Task: estimate the B2GP-PLYP-D3(BJ)//ωB97X-D3(BJ) result for the gas-phase dissociative electron attachment e⁻ + GaEt → Ga + C2H5⁻ (remark: not checked against measurements).
Answer: thermochemical threshold energy at 0 K 2.74 eV

Q: What does PBE0-D3(BJ)//ωB97X-D3(BJ) give for the gas-phase electron-impact dissociative ionization SF + e⁻ → S⁺ + F + 2e⁻ (remark: not checked against measurements)?
A: The thermochemical threshold energy at 0 K is 14.03 eV.

Q: What does r2SCAN-D4//ωB97X-D3(BJ) give for the dissociative attachment process e + ZrOCl₂ → Cl + ZrOCl⁻ in the gas phase (remark: not checked against measurements)?
A: The thermochemical threshold energy at 0 K is 3.56 eV.

Q: What does B2GP-PLYP-D3(BJ)//ωB97X-D3(BJ) give for the gas-phase ion-pair formation e⁻ + Si(vinyl) → Si⁻ + C2H3⁺ + e⁻ (remark: not checked against measurements)?
A: The thermochemical threshold energy at 0 K is 10.73 eV.

Task: estimate the ωB97M-V//ωB97X-D3(BJ) result for the gas-phase dissociative electron attachment e⁻ + Te2 → Te⁻ + Te (parent molecule: ditellurium) (remark: not checked against measurements).
Answer: thermochemical threshold energy at 0 K 0.25 eV

Task: estimate the CCSD(T)//ωB97X-D3(BJ) result for the gas-phase dissociative ionization e⁻ + SnH2(OMe) → SnH2⁺ (as loosely held pieces) + OCH3 + 2 e⁻ (remark: not checked against measurements).
Answer: thermochemical threshold energy at 0 K 9.95 eV

Q: What does r2SCAN-D4//ωB97X-D3(BJ) give for the gas-phase ion-pair dissociation e⁻ + ZnFI → ZnF⁺ + I⁻ + e⁻ (remark: not checked against measurements)?
A: The thermochemical threshold energy at 0 K is 9.88 eV.

Q: What does ωB97M-V//ωB97X-D3(BJ) give for the gas-phase dissociative electron attachment e⁻ + (CH2SiH2)3 → C3H11Si3⁻ (SMILES [CH]1[SiH2]C[SiH2]C[SiH2]1) + H (parent molecule: 1,3,5-trisilacyclohexane) (remark: not checked against measurements)?
A: The thermochemical threshold energy at 0 K is 2.32 eV.

Q: What does PBE0-D3(BJ)//ωB97X-D3(BJ) give for the gas-phase dissociative electron attachment e⁻ + SiCl3(OSiMe3) → SiCl2(OSiMe3) + Cl⁻ (remark: not checked against measurements)?
A: The thermochemical threshold energy at 0 K is 1.19 eV.

Task: estimate the CCSD(T)//ωB97X-D3(BJ) result for the gas-phase ion-pair formation e⁻ + nPrSH → nPr⁺ (rearranged) + SH⁻ + e⁻ (parent molecule: 1-propanethiol) (remark: not checked against measurements).
Answer: thermochemical threshold energy at 0 K 8.15 eV

Q: What does PBE0-D3(BJ)//ωB97X-D3(BJ) give for the gas-phase ion-pair formation e⁻ + HfEt(NMe2)2 → HfEt(NMe2)⁺ (rearranged) + NMe2⁻ + e⁻ (remark: not checked against measurements)?
A: The thermochemical threshold energy at 0 K is 9.15 eV.

Q: What does ωB97M-V//ωB97X-D3(BJ) give for dissociative electron ionisation of an isolated BCl₂(OH) molecule into BCl₂⁺, neutral OH and 2 outgoing electrons (remark: not checked against measurements)?
A: The thermochemical threshold energy at 0 K is 13.57 eV.